{"compound": "thermal atomic layer deposition of TiSi2 from TiI4 and then Si3H8 on the silicon-terminated C54-TiSi2(111) surface", "system": "doses: 10 Pa for 2 s then 100 Pa for 10 s, with 5 s purges", "method": "a mean-field microkinetic model on RPBE//rev-vdW-DF2 (worse than guessing on published processes)", "remark": "this model missed its lab check; saturation is unsure, as dense layers rebuild the surface; no growth of TiSi2; that may be false, as this functional puts deposition too far uphill", "net Si GPC at 100 °C [atoms/nm²]": 0.00, "net Ti GPC at 100 °C [atoms/nm²]": 0.00, "net Si GPC at 200 °C [atoms/nm²]": 0.00, "net Ti GPC at 200 °C [atoms/nm²]": 0.00, "net Si GPC at 300 °C [atoms/nm²]": 0.00, "net Ti GPC at 300 °C [atoms/nm²]": 0.00}
{"compound": "W((CH3)3CN)2(N(CH3)2)2/SiH3Cl thermal ALD process for WSi2 on the Si-terminated (112) surface of tetragonal WSi2", "system": "doses: 10 Pa for 2 s then 100 Pa for 10 s, with 5 s purges", "method": "a mean-field microkinetic model on optB88-vdW//rev-vdW-DF2 (worse than guessing on published processes)", "remark": "this model missed its lab check; growth from the precursor alone may be false; the model has no sink for the precursor's carbon, so any that stays limits growth; saturation is unsure, as dense layers rebuild the surface; no growth of WSi2, with solid Si3N4 favoured; that may be false, as this functional puts deposition too far uphill; not yet steady", "net Si GPC at 200 °C [atoms/nm²]": 0.00, "net W GPC at 200 °C [atoms/nm²]": 0.00, "net Si GPC at 300 °C [atoms/nm²]": 0.019, "net W GPC at 300 °C [atoms/nm²]": 0.0095}